When ZnCd2Hg3Te6 (P3m1) is calculated with PBEsol, the lowest zone-centre optic mode frequency (negative when imaginary) is 16.14 cm⁻¹, the lattice thermal conductivity at 300 K, averaged over x, y and z is 1.551 W m⁻¹ K⁻¹ and the mean phonon thermal conductivity κph at 300 K, excluding phonon-isotope scattering is 1.559 W m⁻¹ K⁻¹.
When orthorhombic SrAlGaPo4 (#23) is calculated with HISS, the bulk modulus K is 25 GPa.
We ran PBEsol on monoclinic Y5N (yttrium nitride) (#12) and found that its lattice constant a is 6.018 Å, its lattice constant b is 3.474 Å, its unit cell dimension c is 14.81 Å, its volumetric mass density is 4.963 g/cm^3, its mean distance to the closest neighbouring atom is 2.939 Å and its avg. distance from N to its 6 NNs is 2.403 Å.
We ran r2SCAN on Cu2O (Pn-3m) (+3% biaxial strain in the (110) plane) and found that its energy relative to the unstrained structure is 3.235 meV per atom and its average of the two in-plane principal stresses (tension taken as positive) is 1.520 GPa.
We ran r2SCAN+D3(BJ) on monoclinic InAlCl6 (indium aluminum chloride) (#5) (+0.5% biaxial strain in the (001) plane) and found that its energy relative to the unstrained structure is 0.299 meV per atom and its average of the two in-plane principal stresses (tension taken as positive) is 0.387 GPa.
When Pb2Ge7Si3 (P3m1) is calculated with PET-OMat-S (machine-learned potential), the elastic constant C44 is 25.23 GPa, the Poisson's ratio (Voigt–Reuss–Hill average) is 0.261, the longitudinal sound speed in the polycrystalline material is 4.064 km s⁻¹, the transverse wave speed cT in a polycrystalline solid is 2.311 km s⁻¹ and the Debye temperature derived from elastic moduli is 258.8 K.
We ran vdW-DF3-opt1 on monoclinic CsBeAs (cesium beryllium arsenide) (#12) and found that its computed E_gap is 1.49 eV.
We ran PBEsol on monoclinic Ca2SnGeSe4 (#10) (-2.25% biaxial strain in the (001) plane) and found that its lowest zone-centre optic mode frequency (negative when imaginary) is 48.97 cm⁻¹.
When trigonal PbCr2O6 (lead chromium oxide) (#162) is calculated with HSE06, the largest atomic spin magnetic moment is 1.098 Bohr magnetons.
When NbTi2InB (P4/mmm) is calculated with r2SCAN+SOC, the average DOS within approximately ±0.2 eV of the Fermi level is 0.692 states/eV per atom.
When tetragonal InGa2Al2As5 (indium gallium aluminum arsenide) (#119) is calculated with HSE06 (remark: without LO-TO splitting), the top zone-centre optical mode is 385 cm⁻¹.
When cubic GaB3N4 (#215) is calculated with B3LYP, the longitudinal sound speed in the polycrystalline material is 11.87 km s⁻¹, the transverse wave speed cT in a polycrystalline solid is 7.367 km s⁻¹ and the Debye temperature derived from elastic moduli is 1250 K.
When Ta2Co (I4/mcm) (+2% biaxial strain in the (110) plane) is calculated with HSE06, the lowest zone-centre optic mode frequency (negative when imaginary) is 79.18 cm⁻¹.
When orthorhombic Fe-Sn-Pb compound Fe6SnPb5 (#44) is calculated with PBEsol, the E_form is 0.28 eV atom⁻¹.
We ran r2SCAN on TaNbCu3Ti3 (P4mm) and found that its average volume per atom is 15.2 Å^3/atom.
We ran HISS on monoclinic Fe-Pt-Mn-Ni compound Fe3Pt6MnNi2 (#12) (remark: not the ground state; doubtful: it relaxed to a cell whose proportions differ from the given one's by over 8%) and found that its average DOS within approximately ±0.4 eV of the Fermi level is 0.243 states/eV per atom, its spin polarisation in the vicinity of the Fermi level is -22.22 %, its largest atomic spin magnetic moment is 4.424 Bohr magnetons and its mixing energy relative to FePt2Ni and FePt2Mn in the Cmmm structure is -13.19 meV per atom.
When stannite-type CZGeS is calculated with r2SCAN+SOC (remark: doubtful: it includes the strain energy of another functional's geometry), the E_form is -0.58 eV atom⁻¹.
We ran MACE-MPA-0 (machine-learned potential) on cubic Hf-Mo-Fe compound Hf2MoFe (#225) and found that its bulk modulus K is 173 GPa.
When Au2GaSb (R3m) is calculated with r2SCAN, the basal-plane ρe-ph at 300 K is 16.36 uOhm cm, the phonon-limited electrical resistivity ρc at 300 K is 19.65 uOhm cm, the EPC constant λ is 0.734 and the electronic mean free path at T = 300 K is 6.790 nm.
When monoclinic Rb2CsKAg4S4 (#12) (-1% biaxial strain in the (100) plane) is calculated with r2SCAN, the lowest zone-centre optic mode frequency (negative when imaginary) is 45.82 cm⁻¹.
We ran r2SCAN on tetragonal ScSnTe (scandium tin telluride) (#129) (at 1 GPa) and found that its computed E_gap is 0.00 eV.
We ran rev-vdW-DF2 on hexagonal Pt-Ir-Cu compound PtIr2Cu3 (#187) (+2.25% biaxial strain in the (0001) plane) (remark: doubtful) and found that its energy relative to the unstrained structure is 18.51 meV per atom.
When monoclinic Ba2CuAgO3 (barium copper silver oxide) (#8) is calculated with r2SCAN+D4, the mean clamped-ion dielectric constant is 4.242 and the static refractive index n(0) averaged over directions is 2.060.
When trigonal Ni-Cu-Mg compound NiCu3Mg2 (#164) is calculated with HSE06, the E_form is 0.18 eV atom⁻¹.